[PBEsol] GeBiSbTe4, neutral Va_Sb in a sheet, 28-site supercell: z_max − z_min of the atomic positions = 10.90 Å, average nearest-neighbor outward relaxation at the defect site = -0.109 Å, maximum host-atom displacement Δr_max = 0.443 Å
[PET-OMAD-S (machine-learned potential)] In2AlPSb2 (space group #8), (010) slab, film 4.4 angstroms in thickness: surface energy per unit area = 0.47 J/m2
[LDA] LiSbF2Br2 (space group Pmn21), (100) surface, 5.9 Å film (remark: doubtful: it includes the strain energy of another functional's geometry): surface energy per unit area = 0.31 J/m2
[r2SCAN] RuCuAl4 (space group #123): calculated Eg = 0.00 eV
[PBEsol] Zn3SeTe2 (space group Cm), Ga substituting for Zn (site 5 of 6), 8.33% Ga: lattice parameter along the a axis = 15.53 Å, lattice constant b = 4.242 Å, lattice parameter c = 9.981 Å, ⟨d⟩ from the doped site to its 4 NNs = 2.677 Å, change in average atomic volume = 1.162 %
[r2SCAN+D3(BJ)] hcp caesium, (0001) slab, film 4.4 angstroms in thickness: calculated Eg = 0.00 eV; vs expt.: bulk Cs (bcc, Im-3m): band gap 0 eV (a metal, no gap)
[TPSS] HfTa2NbN4 (space group #187), W_Hf, substitution level 1/4: average DOS within approximately ±0.4 eV of the Fermi level = 0.239 states/eV per atom
[PBEsol] BAl2P2As (space group Imm2), (100) surface, 3.7 Å film: ionization energy = 5.78 eV